At the PET-OMat-S (machine-learned potential) level, ordered PdGe$_{0.25}$Si$_{0.75}$ in #36 shows a ΔE$_{f}$ of -0.50 eV/atom.
In the lab, NbN (phase not stated) shows a formation enthalpy of -237.7 kJ/mol (298 K). At the DFT-PBE level, WC-type NbN in #187 (remark: doubtful: it includes the strain energy of another functional's geometry) shows a ΔE$_{f}$ of -1.17 eV/atom.
At the DFT-PBE level, ordered Hf$_{0.25}$Zr$_{0.75}$S$_{2}$ in #6 shows a ΔE$_{f}$ of -1.58 eV/atom.
According to DFT-PBE, Mo$_{5}$MnRu$_{10}$B$_{4}$ in #83 has a ΔE$_{f}$ of -0.15 eV/atom.
At the DFT-PBE level, PbLa$_{2}$TiO$_{6}$ in #148 shows a ΔE$_{f}$ of -2.82 eV/atom.
At the DFT-PBEsol level, HfGeO$_{4}$ in #65 shows a ΔE$_{f}$ of -2.65 eV/atom.
According to rev-vdW-DF2, ordered NbS$_{0.5}$Se$_{1.5}$ in #156 (remark: doubtful: it includes the strain energy of another functional's geometry) has a ΔE$_{f}$ of -0.93 eV/atom.
At the PET-OMAD-S (machine-learned potential) level, TiTaC2 in P4/mmm shows a ΔE$_{f}$ of -0.89 eV/atom.
According to DFT-PBEsol, WMo5Cr2N8 in Cm has a ΔE$_{f}$ of -0.58 eV/atom.
According to r2SCAN+D3(BJ), Ta2NbVO10 in Amm2 (remark: doubtful: it includes the strain energy of another functional's geometry) has a ΔE$_{f}$ of -2.75 eV/atom.
According to PET-OMat-S (machine-learned potential), Cd$_{8}$S$_{4}$Te$_{3}$Se in #156 has a ΔE$_{f}$ of -0.54 eV/atom.
According to DFT (LDA), PrFe$_{2}$GaPb in #107 (remark: not the ground state) has a ΔE$_{f}$ of -0.08 eV/atom.
According to DFT-PBE, Ni$_{3}$SSe$_{2}$ in #156 has a ΔE$_{f}$ of -0.23 eV/atom.
At the PBE+U level, Ba$_{4}$AuVO$_{6}$ in #63 shows a ΔE$_{f}$ of -2.48 eV/atom.
According to PET-OMat-S (machine-learned potential), FePtNi$_{6}$ in #123 has a ΔE$_{f}$ of -0.07 eV/atom.
According to DFT-PBEsol, TeSe in #216 has a ΔE$_{f}$ of 0.49 eV/atom.